Simulation summary

crystal & space group & case & functional & electron affinity [eV] & measured \\
\hline
rhombohedral BN & - & ultrathin sheet, thickness 1 layer & HSE06@PBE & 0.98 & BN (cubic, F-43m): electron affinity -0.3 eV \\
In₃PAsSb (010) surface & No. 44 & 8.9 Å thick film & TPSS & 3.96 & - \\